Compound & Space group & Case & Method & Remark & Result & experiment \\
\hline
Mo2RuTe4 & No. 2 & - & PET-OMAD-S (machine-learned potential) & - & V/N 24.4 Å^3/atom & - \\
Hf4GaSnN2 & P-6m2 & - & DFT (r2SCAN) & - & V/N 16.0 Å^3/atom & - \\
Cu2ZnSiSe4 & Pmn21 & Pb substituting for Zn, 1 in 4 & DFT-LDA & doubtful: it includes the strain energy of another functional's geometry & substitution energy E_sub 1.25 eV & - \\
F5Li3OV & No. 1 & - & DD-RSH-CAM & doubtful & calculated largest gap near E_F 9.409 eV & - \\
AuAg2GeSe4 & I-4 & neutral Ag-on-Ge antisite, 32-atom cell, from the pure elements & MACE-MPA-0 (machine-learned potential) & - & E_form 1.87 eV & - \\
AsLi2S4Tl & No. 121 & - & DFT (PBEsol) & without LO-TO splitting & ω_max(Γ) 391 cm^-1 & - \\
La8SiSb5 & I-4 & - & DFT (PBEsol) & - & D(E) averaged from about 0.4 eV below to about 0.4 eV above E_F 0.867 states/eV per atom & - \\
Ga2PdRu & No. 225 & neutral Ga_Pd center, 32-atom cell, from the pure elements & DFT-LDA & doubtful: it includes the strain energy of another functional's geometry & E_form 2.50 eV & - \\
rock-salt BrK & - & (001)-oriented surface, 16.4 Å film & DFT (PBEsol) & - & IP 6.01 eV & BrK (Fm-3m): ionisation energy 8.37 eV (photoelectric threshold) \\
antifluorite K2Po & - & - & DFT (r2SCAN) & - & formation energy -1.10 eV atom⁻¹ & - \\
N4NbO4Ta3 & No. 5 & - & SevenNet-l3i5 (machine-learned potential) & - & modulus of rigidity (Hill average) 50.91 GPa; VRH-averaged elastic modulus E 141.1 GPa; ω_max(Γ) of the simulation cell 850.2 cm^-1; mixing energy relative to TaNO and NbNO in the I41md structure 0.039 meV atom⁻¹; Hill-averaged Poisson ratio 0.385; aggregate compressional wave velocity V_P 5.915 km s⁻¹ & - \\
stannite Cu2GeS4Zn & - & Nb_Ge center, 1 in 5 & DFT (r2SCAN) & - & net magnetic moment of the simulation cell (spin only) 1 μ_B; maximum local spin moment 0.646 μ_B & - \\
Ni2Pd & No. 71 & Pt_Ni center, 25% Pt & DFT (r2SCAN) & - & D(E) averaged from about 0.4 eV below to about 0.4 eV above E_F 0.954 states/eV per atom; degree of spin polarisation around E_F -64.65 %; net magnetic moment of the simulation cell (spin only) 3.527 μ_B; maximum local spin moment 0.980 μ_B & - \\
ClN2Sr2 & No. 15 & neutral Cl_N center, 30-atom cell & SG4 & - & D(E) averaged from about 0.4 eV below to about 0.4 eV above E_F 0.314 states/eV per atom & - \\
hexagonal Si3Ti5 & - & Cd_Ti center (15-fold site), 1 in 20 & r2SCAN+SOC & - & D(E) averaged from about 0.4 eV below to about 0.4 eV above E_F 0.638 states/eV per atom & - \\
KNaO6Ru2 & No. 15 & Li_Na center, 16.7% Li & PBEsol+DMFT & not the ground state & largest paramagnetic-state d-shell local moment at long times 0.719 μ_B; max. d-shell μ_inst 1.573 μ_B & - \\
Pb4SeTe3 & No. 65 & neutral V_Pb center (next to 2 Se and 4 Te), 32-atom cell, from the pure elements & SevenNet-l3i5 (machine-learned potential) & - & E_form 1.18 eV & - \\
AlAs2Ga2InP2 & No. 6 & - & DFT (PBEsol) & - & V/N 22.7 Å^3/atom & - \\
GaMg3 & No. 187 & (11-20)-oriented surface, 4.8 Å film & DFT (r2SCAN) & - & E_surf 0.74 J/m² & - \\
PdS4Zr2 & No. 141 & B_S center, 1 in 16 & SOGGA & doubtful: the moment doesn't fit the electron count, so bands are partly filled on this k-mesh & net magnetic moment of the simulation cell (spin only) 0.823 μ_B; maximum local spin moment 0.097 μ_B & - \\
AgCa5 & No. 123 & (110)-oriented surface, 8.0 Å film & PET-OMAD-S (machine-learned potential) & - & E_surf 0.47 J/m² & - \\
δ-Al3Ni2 & No. 164 & Li_Al center (6-fold site), 1 in 18 & r2SCAN+rVV10 & - & D(E) averaged from about 0.4 eV below to about 0.4 eV above E_F 0.302 states/eV per atom & - \\
Sr3Fe3Si2NbO14 & P321 & Sb substituting for Si, 1 in 6 & DFT (PBEsol) & not the ground state & substitution energy E_sub 5.88 eV & - \\
Na2Li3SbO5 & Cm & - & RPA@r2SCAN & - & formation energy -1.89 eV atom⁻¹ & - \\